Calculated properties

* (112̄0)-oriented hcp Ni surface (P6₃/mmc), d_slab = 6.1 Å: LDA WF 4.95 eV [lab value: Ni (Fm-3m): work function = 4.91 eV (approximate, photoelectric threshold)]
* Fe₃SnGe (iron tin germanide), (101̄1)-oriented film, thickness: approx. 8 Å, indexing: ordered cell: HSE06 (remark: doubtful) WF 4.65 eV
* NaRhS₂ (sodium rhodium sulfide) (P3̄m1), (112̄0)-oriented surface, d_slab = 3.6 Å: LDA (remark: doubtful) WF 5.13 eV
* Sc₂Zr₃N₄ (scandium zirconium nitride) (P3̄m1), (101̄0)-oriented surface, d_slab = 5.6 Å: GGA-PBEsol WF 3.44 eV
* NbMoN (niobium molybdenum nitride) (P4/nmm), (100)-oriented surface, d_slab = 9.2 Å: r²SCAN WF 3.68 eV
* TaAlSi (tantalum aluminum silicide) (P3₂12), (0001)-oriented surface, d_slab = 6.7 Å: HSE06 WF 3.92 eV
* TiTa₅W₆ intermetallic (Immm), (001)-oriented surface, d_slab = 6.8 Å: r²SCAN WF 4.90 eV
* Ca3AuSn3Ge2 (P-62m), (10-10) surface, 19.6 Å film: r²SCAN WF 3.04 eV
* Pd2AuCuSn4, (10-10) film, about 11 Å thick, with Sb for the outermost Sn: r²SCAN WF 4.73 eV
* HfAgCuIn intermetallic (F4̄3m), (110)-oriented surface, d_slab = 13.8 Å: optB88-vdW (remark: doubtful: the cells may differ in a second way, such as a distortion that only some of them made, so their differences needn't come from the stated change) WF 4.49 eV
* PtAg (P-3m1), (10-11) surface, 9.3 Å film: r²SCAN+SOC WF 4.62 eV
* LaPtGa₂Al intermetallic (Imm2), (100)-oriented surface, d_slab = 8.5 Å: rev-vdW-DF2 WF 3.98 eV
* NbPtSi (Pnma), (010) surface, 5.7 Å film: LDA WF 4.66 eV
* SrCu₃Ge₂ (strontium copper germanide) (C2/m), (100)-oriented surface, d_slab = 7.1 Å: r²SCAN WF 3.71 eV
* V5Au (Cmmm), (100) surface, 4.4 Å film: HISS WF 4.47 eV
* Hf₃ZrS₂Se₆, V_Hf[0] (site 1 of 3) in a sheet, calculated in a cell of 36 atoms: HSE06 (remark: doubtful: the cell, or its vacuum, may be too small for this result) WF 6.44 eV
* Zr₂TiRh₃ intermetallic (Immm), (001)-oriented surface, d_slab = 14.6 Å: HSE06 WF 3.99 eV
* Rb₄Hg₂O (rubidium mercury oxide) (C2/m), (110)-oriented surface, d_slab = 12.3 Å: HSE06 WF 1.85 eV
* PdAu₂Sn₂Sb₂ (palladium gold tin antimonide) (C2/m), (110)-oriented surface, d_slab = 7.9 Å: HISS+SOC WF 4.60 eV
* Nb₂RuSi₂ (niobium ruthenium silicide) (P4/mbm), (100)-oriented surface, d_slab = 12.1 Å: r²SCAN+rVV10 WF 4.41 eV
* Pd₅Au₄Bi intermetallic (P4/mmm), (110)-oriented surface, d_slab = 9.5 Å: GGA-PBEsol WF 5.03 eV
* BaY₄In₅ intermetallic (P4/mmm), (110)-oriented surface, d_slab = 8.0 Å: r²SCAN+SOC WF 3.54 eV
* (010)-oriented ordered PbS₀.₆Te₀.₄ surface (R3̄m), d_slab = 6.5 Å: SOGGA WF 4.25 eV
* (001)-oriented Sc₂NO surface (C2/c), d_slab = 6.7 Å: r²SCAN WF 1.82 eV
* V₂WSi₂ (vanadium tungsten silicide), (100)-oriented film, thickness: approx. 10 Å, indexing: ordered cell: GGA-PBEsol WF 4.73 eV
* Fe3As (P63/mmc), (0001) surface, 8.4 Å film: BEEF-vdW WF 4.54 eV
* LaAu3Ge (Cm), (010) surface, 13.0 Å film: v2-sregTM WF 4.14 eV
* VFeGa intermetallic (I4mm), (110)-oriented surface, d_slab = 6.0 Å: r²SCAN+rVV10 WF 4.80 eV
* Sc₂NiIn intermetallic (P4/mmm), (110)-oriented surface, d_slab = 4.5 Å: HSE06 WF 3.48 eV
* YbHgSn intermetallic (P6₃mc), (112̄0)-oriented surface, d_slab = 9.6 Å: GGA-PBEsol (remark: doubtful: the cells may differ in a second way, such as a distortion that only some of them made, so their differences needn't come from the stated change) WF 4.13 eV
* TiNb₂Mo₃ intermetallic (Amm2), (010)-oriented surface, d_slab = 6.8 Å: HISS+SOC WF 4.79 eV
* Ca2Mg4Zn, (0001) film, about 15 Å thick (on the ordered crystal's own axes), with Li for the outermost Mg: r²SCAN WF 3.33 eV